Calculated properties

| formula | space group | functional | result |
|---|---|---|---|
| VTi2C3 | I4/mmm | PBEsol | bulk modulus K 286 GPa |
| RhO2 | P42/mnm | r2SCAN | D(E) averaged from about 0.2 eV below to about 0.2 eV above E_F 0.619 states/eV per atom |
| HfZr2CN2 | I4/mmm | PBEsol | resistivity–mean free path product in the basal plane 8.945 10⁻¹⁶ Ω m²; bulk resistivity × MFP, c direction 12.33 10⁻¹⁶ Ω m²; Poisson's ratio (Voigt–Reuss–Hill average) 0.217; longitudinal sound velocity v_l (polycrystalline) 7.399 km s⁻¹; speed of sound (shear waves, polycrystal) 4.448 km s⁻¹; Θ_D (elastic) 640.6 K |
| AgAl5 | P2/m | MACE-MPA-0 (machine-learned potential) | V/N 17 Å3/atom |